r2SCAN gives CaNiZn (P63/mmc) a states at the Fermi level per eV per atom of its element (Ca 3d) of 0.31, a states at the Fermi level per eV per atom of its element (Ni 3d) of 0.45 and a states at the Fermi level per eV per atom of its element (Zn 3d) of 0.011.